Calculated properties

At the r²SCAN level, amorphous SiO2/largely crystalline HfO2 with an oxide layer of 75% Cs and 25% Mg (remark: a learned potential made the glass) shows an increase in stack thickness of 3.334 angstrom and a per-cation energy referenced to the corresponding crystalline oxide of -1.215 eV. At the r²SCAN level, amorphous SiO2/largely crystalline HfO2 with an oxide layer of 75% Cs and 25% Pb (remark: a learned potential made the glass) shows an increase in stack thickness of 3.715 angstrom and a per-cation energy referenced to the corresponding crystalline oxide of -1.425 eV. At the r²SCAN level, amorphous SiO2/largely crystalline HfO2 with an oxide layer of 75% Cs and 25% Ga (remark: a learned potential made the glass) shows an increase in stack thickness of 3.468 angstrom and a per-cation energy referenced to the corresponding crystalline oxide of -1.354 eV. At the r²SCAN level, amorphous SiO2/largely crystalline HfO2 with a layer of P-Ta oxide containing 75% P and 25% Ta (remark: a learned potential made the glass) shows an increase in stack thickness of 3.767 angstrom and a per-cation energy referenced to the corresponding crystalline oxide of -0.506 eV. At the r²SCAN level, amorphous SiO2/largely crystalline HfO2 with a layer of Po-Ga oxide containing 75% Po and 25% Ga (remark: a learned potential made the glass) shows an increase in stack thickness of 2.873 angstrom and a per-cation energy referenced to the corresponding crystalline oxide of 0.011 eV.